{"formula": "cubic Sc2O3", "sg": "Ia-3", "case": "F on O's site next to N on O's site, charge 0, atom: Sc with 1 N at 2.03 Å, 4 O at 2.03 to 2.21 Å and 1 F at 2.33 Å, 2.0 Å from the defect", "xc": "r2SCAN ΔSCF", "remark": "such values missed their lab check, which had only other elements", "ΔEB(Sc 2p) relative to the same site in the perfect lattice [eV]": -0.56, "ΔEB(Sc 2p) relative to the perfect-crystal Sc site average [eV]": -0.59, "initial-state component of the scandium 2p XPS chemical shift, referenced to the same crystallographic site in the defect-free host [eV]": -0.33, "final-state relaxation contribution to the Sc 2p BE shift from the perfect-lattice value at the same site [eV]": -0.23}
{"formula": "HfZrO4 (hafnium zirconium oxide)", "sg": "Pc", "case": "complex formed by O-site N and Hf-site Sc (N_O–Sc_Hf), polar orthorhombic phase, Hf and Zr in alternate (001) planes, charge 0, on the O site with 2 Hf at 2.04 to 2.13 Å and 1 Zr at 2.17 Å, atom: Sc with 6 O at 2.02 to 2.26 Å and 1 N at 2.21 Å, part of the defect", "xc": "PBEsol ΔSCF on r2SCAN geometries", "remark": "such values missed their lab check, which had only other elements", "Sc 2p core-level shift with respect to Sc_Hf in the -1 charge state [eV]": -0.37}
{"formula": "MgO (magnesium oxide)", "case": "complex formed by Mg-site Sc and an O-site vacancy (Sc_Mg–V_O), charge +1, atom: Sc with 5 O at 2.10 Å, part of the defect", "xc": "r2SCAN ΔSCF", "remark": "such values missed their lab check, which had only other elements", "Sc 2p core-level shift with respect to Sc_Mg in the +1 charge state [eV]": -0.81, "initial-state contribution to the Sc 2p core-level shift relative to substitutional Sc on the Mg site in charge state +1 [eV]": -0.18, "final-state screening term in ΔEB(Sc 2p) relative to Sc_Mg(q = +1) [eV]": -0.63}